{"compound": "orthorhombic CuSe", "system": "-0.8% (001) biaxial strain", "method": "PBEsol", "remark": "doubtful", "average in-plane stress (σxx + σyy)/2 (tensile > 0) [GPa]": -1.813}
{"compound": "TaPbS2", "space_group": "P63/mmc, hexagonal", "system": "-2.4% biaxial strain in (0001), no Poisson relaxation", "method": "PBE", "average in-plane stress (σxx + σyy)/2 (tensile > 0) [GPa]": -5.304}
{"compound": "MgZnHf2O6", "space_group": "R3, rhombohedral", "system": "+1% biaxial strain in (11-20), no Poisson relaxation", "method": "r2SCAN", "average in-plane stress (σxx + σyy)/2 (tensile > 0) [GPa]": 4.036}
{"compound": "In2BSbAs2", "space_group": "Imm2, orthorhombic", "system": "-2.25% biaxial strain in (001), no Poisson relaxation", "method": "PBEsol", "average in-plane stress (σxx + σyy)/2 (tensile > 0) [GPa]": -3.691}
{"compound": "HfZrGe2O8", "space_group": "I-4, tetragonal", "system": "-2% (001) biaxial strain", "method": "PBE", "average in-plane stress (σxx + σyy)/2 (tensile > 0) [GPa]": -9.600}
{"compound": "W2MoO9", "space_group": "Cmmm, orthorhombic", "system": "+2.25% biaxial strain in (001), no Poisson relaxation", "method": "PBE", "average in-plane stress (σxx + σyy)/2 (tensile > 0) [GPa]": 9.040}
{"compound": "WMoO6", "space_group": "Pmm2, orthorhombic", "system": "-1.5% (001) biaxial strain", "method": "PBEsol", "average in-plane stress (σxx + σyy)/2 (tensile > 0) [GPa]": -6.691}
{"compound": "CdSiSeTe2", "space_group": "R3m, rhombohedral", "system": "-3.6% (0001) biaxial strain", "method": "rVV10", "average in-plane stress (σxx + σyy)/2 (tensile > 0) [GPa]": -3.626}